Computed values

Task: estimate the LAK on r²SCAN geometries result for an O atom (bonded to 1 In and 2 Ga; to 1 In, 2 Ga and 1 Zn without the defect; 3.80 Å from the defect) at an O vacancy (charge +2; the missing O was bonded to 2 In and 2 Zn; nearest metals Zn at 1.6 Å, Zn at 1.9 Å, In at 2.5 Å, In at 2.6 Å and Ga at 3.0 Å) in amorphous InGaZnO4 (cooled at 270 K/ps) (remark: such values missed their lab check; a learned potential made the glass; includes a lasting rearrangement of the glass).
Answer: ¹⁷O quadrupolar coupling constant C_Q 3.82 MHz